Computed values

An O atom (bonded to 1 Ge at 1.65 Å; 0.0 Å from the defect's centre; 5.1 Å into the amorphous GeO2 from the interface) at an O dangling bond (backed by one Ge) (charge -1; 5.1 Å into the amorphous GeO2 from the interface) in a stack of Ge(001) with an overlayer of GeO₂ was studied in r²SCAN ΔSCF on HSE06 geometries (remark: atoms' shifts narrowly missed their lab check; one small model of the interface), where its oxygen 1s binding energy minus its average over the interior of the amorphous GeO₂ lacking the defect equals -3.86 eV.

An O atom (bonded to Ga and As of the surface; accepting an H bond from O) of reacted H2O2 (split into H2O (on Ga) and O (on As and Ga)) on clean GaAs(110) (coverage 0.74 per nm²) was studied in HSE06 ΔSCF on r²SCAN+rVV10 geometries (remark: not checked against measurements; other products may be lower), where its ΔBE(O 1s) vs. O bonded to H and O in H₂O₂(g) equals -5.81 eV.

Within LAK ΔSCF on r²SCAN geometries, an O atom (neighbours Ga at 1.85 Å (which has 4 O), Ga at 1.86 Å (4 O), Ga at 1.96 Å (5 O); 3.0 Å from the defect) at an O vacancy (charge +2; the missing O was bonded to 3 Ga; nearest metals Ga at 2.2 Å, Ga at 2.6 Å, Ga at 2.6 Å, Ga at 3.1 Å and Ga at 3.2 Å) in amorphous In-Ga oxide (In:Ga = 1:2) (remark: not checked against measurements; a learned potential made the glass; includes a lasting rearrangement of the glass; without the cell's charged background, about 0.2 eV higher per unit of positive charge) is found to have an oxygen 1s core-level binding energy minus its mean value in the film without defects of 0.70 eV.

Within r²SCAN ΔSCF, an O atom (of a hydroxyl; neighbours Ga at 1.92 Å (which has 5 O), Ga at 1.95 Å (4 O); H at 0.989 Å; 0.99 Å from the defect) at interstitial H (charge +1; as a hydroxyl; nearest metals Ga at 2.4 Å, Ga at 2.4 Å, Ga at 2.4 Å, Ga at 2.5 Å and Ga at 2.9 Å) in a-Ga-Zn-O (cation ratio Ga:Zn = 5:1) (remark: a learned potential made the glass; without the cell's charged background, about 0.2 eV higher per unit of positive charge) is found to have an oxygen 1s core-level binding energy minus its mean value in the film without defects of 1.63 eV.

An O atom (bonded to 1 H at 0.96 Å and 1 Si at 1.61 Å with an angle of 120°; 3.5 Å into the amorphous SiO2 from the interface) in a stack of SiO2 on 3C-SiC(001) was studied in PBEsol ΔSCF on HSE06 geometries (remark: atoms' shifts narrowly missed their lab check; one small model of the interface), where its core-level shift (CLS) of O 1s from its mean binding energy at interior sites of the amorphous SiO₂ equals 0.18 eV, its initial-state O 1s core-level shift with respect to the average line position inside the a-SiO₂ equals -0.31 eV and its final-state screening component of the O 1s XPS shift from the mean line in the bulk-like region of the amorphous SiO₂ equals 0.49 eV.

Within PBEsol ΔSCF on r²SCAN+rVV10 geometries, an O atom (in C5H15N2O3Sn; bonded to C and O) of the adsorbed product of the step O-SnMe(NMe2)2* + O3 → O-Sn(NMe2)2(OOOMe)* (earlier: SnMe(NMe2)3 binds at O-H and loses NMe2 as HNMe2) on α-cristobalite SiO₂(101) surface with 4.9 single silanol groups per nm² (coverage 0.61 per nm²) (remark: not checked against measurements; the product may have lower forms) is found to have an O 1s core-level shift (CLS) from O bonded to O in the free O₃ molecule of -2.06 eV.

The P_In–O_P center in zinc-blende InP (charge +3, atom: O with 1 P at 1.52 Å, part of the defect) was studied in r²SCAN ΔSCF (remark: such values missed their lab check; one k-point can split like atoms by about 0.3 eV), where its O 1s core-level binding energy shift relative to substitutional O on the P site in charge state +1 equals 0.70 eV, its initial-state component of the O 1s XPS chemical shift, referenced to oxygen substituting for phosphorus in the +1 charge state equals -0.35 eV and its final-state screening term in ΔE_B(O 1s) relative to O_P(q = +1) equals 1.05 eV.

An O atom (bonded to 2 Si at 1.62 to 1.64 Å with an angle of 138°; 2.5 Å from the defect's centre; 0.8 Å into the Si0.5Ge0.5 from the interface) at interstitial H (charge -1; 1.0 Å into the amorphous SiO2 from the interface) in a stack of SiO2 on Si0.5Ge0.5(001) strained to Si was studied in r²SCAN ΔSCF on HSE06 geometries (remark: atoms' shifts narrowly missed their lab check; one small model of the interface; the alloy is an ordered stand-in; includes a wider rearrangement of the stack; atoms move off their sites; includes this model's interface dipole), where its oxygen 1s binding energy minus its average over the interior of the amorphous SiO₂ lacking the defect equals -1.93 eV.

An added O atom (bonded to 1 O at 1.46 Å, 1 Hf at 2.10 Å and 1 Zn at 2.18 Å; 0.5 Å into the amorphous HfO2 from the interface) at interstitial O (charge 0; 0.5 Å into the amorphous HfO2 from the interface) in a stack of amorphous HfO2 on amorphous InGaZnO4 was studied in PBEsol ΔSCF on HSE06 geometries (remark: atoms' shifts narrowly missed their lab check; one small model of the interface; a final state kept from drawing electrons into an empty level), where its oxygen 1s binding energy minus its average over the interior of the amorphous HfO₂ lacking the defect equals 2.06 eV, its initial-state O 1s CLS vs. the mean line of the defect-free a-HfO₂ interior equals 2.00 eV and its final-state term in ΔE_B(O 1s), taking the interior mean of the defect-free amorphous HfO₂ as zero equals 0.06 eV.

Sn on Hf's site next to interstitial N in monoclinic HfO2 (P21/c) (charge +1, atom: O with 1 N at 1.46 Å, 2 Hf at 2.13 to 2.21 Å and 1 Sn at 2.38 Å, 1.5 Å from the defect) was studied in PBEsol ΔSCF on r²SCAN geometries (remark: such values missed their lab check), where its O 1s binding energy shift with respect to the corresponding site in the pristine bulk equals 2.28 eV and its O 1s binding energy minus its site-averaged value in the defect-free lattice equals 2.04 eV.

Within LAK ΔSCF on r²SCAN geometries, an O atom (of a hydroxyl; neighbours Ga at 1.93 Å (which has 4 O), Ga at 1.98 Å (4 O); H at 0.975 Å; 0.98 Å from the defect) at interstitial H (charge +1; as a hydroxyl; nearest metals Ga at 2.4 Å, Ga at 2.5 Å, Zn at 2.8 Å, In at 3.4 Å and Zn at 3.5 Å) in amorphous In-Ga-Zn oxide (In:Ga:Zn = 1:3:6) (remark: a learned potential made the glass; without the cell's charged background, about 0.2 eV higher per unit of positive charge) is found to have an oxygen 1s core-level binding energy minus its mean value in the film without defects of 2.71 eV.

Within LAK ΔSCF on r²SCAN geometries, an O atom (neighbours Zn at 2.07 Å (which has 3 O), Zn at 2.11 Å (5 O), Zn at 2.11 Å (4 O), Zn at 2.14 Å (4 O), In at 2.24 Å (6 O); 2.58 Å from the defect) at an O vacancy (charge 0; the missing O was bonded to 4 Zn; nearest metals Zn at 1.7 Å, Zn at 1.7 Å, Zn at 1.8 Å, Zn at 2.4 Å and Zn at 3.2 Å) in a-In-Zn-O (cation ratio In:Zn = 1:5) (remark: not checked against measurements; a learned potential made the glass) is found to have an oxygen 1s core-level binding energy minus its mean value in the film without defects of -0.19 eV.